Computed values

1. ScCuCd (space group P-62m, no. 189), (11-21) face, alternative termination: DFT (PBEsol) surface energy 1.3 J/m²
2. TaRu3C (space group Pm-3m), (100) surface, another cut: DFT (PBEsol) surface energy 2.2 J/m²
3. Pd$_2$OCl$_2$ (space group I4$_1$/amd, no. 141), (001) face: r²SCAN+rVV10 (remark: may be polar) surface energy 0.9 J/m²